First-principles data

Formula, Space group, System, Theory, Remark, Result, experimental value
GeF2, P212121, -, DFT (LDA), -, directional harmonic mean hole mass ⟨1/m_h*⟩⁻¹ 2.368 mₑ, -
ruthenium(VIII) oxide, "C2/c, no. 15", 6 GPa, DFT (LDA), doubtful, directional harmonic mean hole mass ⟨1/m_h*⟩⁻¹ 1.275 mₑ, -
K2NbO6Sb, "Fm-3m, no. 225", -, DFT-PBEsol, doubtful, directional harmonic mean hole mass ⟨1/m_h*⟩⁻¹ 1.335 mₑ, -
N8Si5Zr, "R-3m, no. 166", -, GFN1-xTB (tight binding), -, directional harmonic mean hole mass ⟨1/m_h*⟩⁻¹ 0.995 mₑ; polycrystalline shear modulus in the Voigt-Reuss-Hill approximation 148.4 GPa; VRH Young's modulus 365.6 GPa; C11 426.4 GPa; C12 98.63 GPa, -
KSr2AsBr2, P-6m2, -, PBE+D3(BJ), -, directional harmonic mean hole mass ⟨1/m_h*⟩⁻¹ 1.005 mₑ; polycrystalline shear modulus in the Voigt-Reuss-Hill approximation 14.24 GPa; VRH Young's modulus 36.29 GPa; C11 45.97 GPa; C12 22.70 GPa, -
AsNb2O10Ta, "Pm, no. 6", at the lattice parameters of TaNb2VO10, MS2, doubtful, directional harmonic mean hole mass ⟨1/m_h*⟩⁻¹ 9.081 mₑ, -
ordered Cd0.25Zn0.75Te, "Cm, no. 8", -1.5% (001) biaxial strain, RPBE, -, directional harmonic mean hole mass ⟨1/m_h*⟩⁻¹ 0.190 mₑ; elastic strain energy 3.014 meV/atom; average in-plane stress (tensile positive) -0.962 GPa, -
scandium niobate, "P-4m2, no. 115", at the lattice parameters of YNbO4, DFT-PBEsol, doubtful, directional harmonic mean hole mass ⟨1/m_h*⟩⁻¹ 1.673 mₑ, -
W3MoO12, I4mm, "+1.6% uniaxial strain along [001], other dimensions held", DFT-r2SCAN, doubtful, directional harmonic mean hole mass ⟨1/m_h*⟩⁻¹ 1.605 mₑ, -
La2LuO9Y3, "Cm, no. 8", -2% (100) biaxial strain, DFT-PBE, doubtful, directional harmonic mean hole mass ⟨1/m_h*⟩⁻¹ 5.047 mₑ, -
Cd3Se2Te2Zn, "Cmm2, no. 35", "uniaxially strained by +1.5% along [010], zero transverse strain", revPBE+D3, -, directional harmonic mean hole mass ⟨1/m_h*⟩⁻¹ 0.187 mₑ, -
AlBi2FeO6, "R3, no. 146", -, DFT-PBE, doubtful, directional harmonic mean hole mass ⟨1/m_h*⟩⁻¹ 4.956 mₑ, -
AlB5N6, "Cm, no. 8", +1.6% (001) biaxial strain, GFN1-xTB (tight binding), doubtful, directional harmonic mean hole mass ⟨1/m_h*⟩⁻¹ 2.177 mₑ, -
Sr2BiAsO6, I4/m, -3% biaxial strain in the (001) plane, DFT-PBE, doubtful, directional harmonic mean hole mass ⟨1/m_h*⟩⁻¹ 1.317 mₑ, -
chalcopyrite zinc silicon phosphide, "I-42d, no. 122", at the lattice parameters of ZnGeP2, DFT-PBE, -, directional harmonic mean hole mass ⟨1/m_h*⟩⁻¹ 0.265 mₑ, "unstrained ZnSiP2 (I-42d): hole mass 0.4 m_e (300 K, Hall effect)"
BrGaS, "Pmmn, no. 59", -, PBE+D3(BJ), doubtful, directional harmonic mean hole mass ⟨1/m_h*⟩⁻¹ 0.704 mₑ, -
ZrHf2SiO8, P2, -, MS2, doubtful, directional harmonic mean hole mass ⟨1/m_h*⟩⁻¹ 2.542 mₑ, -
ordered W0.25Mo0.75S2, "Imm2, no. 44", strained +5.4% in shear between [100] and [001], GFN1-xTB (tight binding), doubtful: it relaxed to a cell whose proportions differ from the given one's by over 8%, directional harmonic mean hole mass ⟨1/m_h*⟩⁻¹ 0.960 mₑ; elastic strain energy 9.715 meV/atom; shear stress 3.275 GPa, -
Ba2CaWO6, I4/m, "-4.5% biaxial strain in the (110) plane, other dimensions held", DFT-r2SCAN, doubtful, directional harmonic mean hole mass ⟨1/m_h*⟩⁻¹ 2.829 mₑ, -
Be3Cd3S5Se, "P3m1, no. 156", -1% [0001] uniaxial strain, GLLB-SC, -, directional harmonic mean hole mass ⟨1/m_h*⟩⁻¹ 0.654 mₑ, -
Ga3AlO6, Cm, +1.5% uniaxial strain along [001], DFT-PBEsol, -, directional harmonic mean hole mass ⟨1/m_h*⟩⁻¹ 3.849 mₑ; elastic strain energy 1.596 meV/atom; tension-positive uniaxial stress 3.406 GPa, -
LuO3Y, "P3m1, no. 156", -3% (0001) biaxial strain, DFT-PBE, -, directional harmonic mean hole mass ⟨1/m_h*⟩⁻¹ 0.891 mₑ; elastic strain energy 23.27 meV/atom; average in-plane stress (tensile positive) -9.349 GPa, -
AlCu2InO4, "C2/m, no. 12", +1% (010) biaxial strain, PBE+U+D3, doubtful, directional harmonic mean hole mass ⟨1/m_h*⟩⁻¹ 2.529 mₑ, -
Al2BiO8P, "P222, no. 16", -, DFT (LDA), doubtful, directional harmonic mean hole mass ⟨1/m_h*⟩⁻¹ 5.023 mₑ, -